Calculated properties

| compound | symmetry | theory | remark | energy relative to the composition-weighted average of Cs<sub>2</sub>ZnF<sub>5</sub> and Cs<sub>2</sub>ZnCl<sub>5</sub> in their P4/mmm forms [meV per atom] |
|---|---|---|---|---|
| Cs<sub>2</sub>ZnCl<sub>2</sub>F<sub>3</sub> | Cmmm, no. 65 | r2SCAN meta-GGA | doubtful: the cell and its end members may not have kept one structure | -42.77 |
| Cs<sub>2</sub>ZnCl<sub>3</sub>F<sub>2</sub> | Amm2, no. 38 | SevenNet-l3i5 (machine-learned potential) | doubtful: the cell and its end members may not have kept one structure | -18.49 |
| Cs<sub>2</sub>ZnCl<sub>4</sub>F | P4/mmm, no. 123 | SevenNet-l3i5 (machine-learned potential) | doubtful: the cell and its end members may not have kept one structure | -6.671 |